Computed values

Formula; Case; Functional; Remark; Energy of the transition state less that on the clean surface, both relative to the gas [eV]
reaction Rh(C2H4)2(acac)* → Rh(CH3C(O)CHC(CH2)O)(C2H4)2* + H* on Rh(211) precovered with 7.9 NH per nm²; 1.78 nm² cell, acac: acetylacetonate; r2SCAN+rVV10//rev-vdW-DF2; "the same calculation in rev-vdW-DF2 missed its lab check on clean surfaces' barriers; the slab's lower magnetic state isn't used; it binds differently on the clean surface"; 2.89
the reaction HCOOH* → CHOH* + O* on Mo(321) precovered with 3.0 (CH3)3CN per nm²; 1.67 nm² cell; r2SCAN+rVV10//rev-vdW-DF2; "the same calculation in rev-vdW-DF2 missed its lab check on clean surfaces' barriers; the layer has a lower arrangement that the search missed; counts from the reactant's rearranged layer; the search may have missed a lower arrangement of the layer; the clean surface's cell may differ in width"; 0.24
reaction Ru(CH2CHCHCH2)(PhEt)* → Ru(CH2CHCHCH2)* + PhEt* on Ru(10-15) precovered with 1.2 PhEt per nm²; 1.69 nm² cell, PhEt: ethylbenzene; optB88-vdW//rev-vdW-DF2; "the same calculation in rev-vdW-DF2 missed its lab check on clean surfaces' barriers; the barrier may be too high, as the path starts above the reactants' lowest state; the saddle has no imaginary mode on a rigid slab; the clean surface's value is doubtful"; 0.19
reaction Ir(hfac)(CO)₂* → Ir(hfac)(CO)* + CO* on Ir(211) precovered with 4.4 Al per nm²; 1.82 nm² cell, hfac: hexafluoroacetylacetonate; r2SCAN+rVV10//rev-vdW-DF2; "the same calculation in rev-vdW-DF2 missed its lab check on clean surfaces' barriers; the clean surface's value is doubtful"; -0.95